Zn3SeTe2 (C222, orthorhombic), (001) biaxial strain, ε∥ = +1.5%, ε⊥ = 0 / HSE06 / average nearest-neighbour interatomic distance: 2.635 Å / minimum first-shell coordination distance d_min of Zn: 2.579 Å / longest Zn bond length in the first coordination shell: 2.712 Å
infinite-layer SrCuO2, +1.5% [001] uniaxial strain, lateral dimensions fixed / r²SCAN / average nearest-neighbour interatomic distance: 2.120 Å / minimum first-shell coordination distance d_min of O: 1.953 Å / longest O bond length in the first coordination shell: 1.953 Å
Mg7S2Se2Te3 (R3m), -2.25% biaxial strain in the (11-20) plane, other dimensions held / HSE06 / average nearest-neighbour interatomic distance: 2.538 Å / minimum first-shell coordination distance d_min of Se: 2.531 Å / longest Se bond length in the first coordination shell: 2.569 Å
NaFeAlH6 (P312, trigonal), (0001) biaxial strain, ε∥ = +1.5%, ε⊥ = 0 / HSE06 / average nearest-neighbour interatomic distance: 1.695 Å / minimum first-shell coordination distance d_min of Fe: 1.604 Å / longest Fe bond length in the first coordination shell: 1.604 Å